An In atom (bonded to 5 O; 2.24 Å from the defect) at an O vacancy (charge +2; the missing O was bonded to 1 In, 1 Ga and 1 Zn; nearest metals In at 2.2 Å, Zn at 2.7 Å, Ga at 2.8 Å, Zn at 3.0 Å and Zn at 3.2 Å) in low-density a-InGaZnO₄ model with ρ = 5.24 g·cm⁻³ was studied in r²SCAN (remark: such values missed their lab check, which had only other elements; a learned potential made the glass), where its C_Q (e²qQ/h) of ¹¹⁵In equals 328 MHz and its quadrupolar asymmetry parameter η_Q equals 0.16.